First-principles data

Zn2SnGeO6 in No. 146 by PBE → harmonic mean of the directional hole effective masses 2.463 m_0, Voigt–Reuss–Hill shear modulus 37.30 GPa, Hill Young's modulus EH 102.9 GPa, highest Gamma-point phonon wavenumber of the calculated cell 613.6 cm⁻¹, ΔH_mix relative to ZnSnO3 (R-3) and ZnGeO3 (R-3) 10.65 meV/atom, ν (Hill average) 0.379
ZnSnO3 in No. 12 by PBEsol (remark: doubtful) → harmonic mean of the directional hole effective masses 1.647 m_0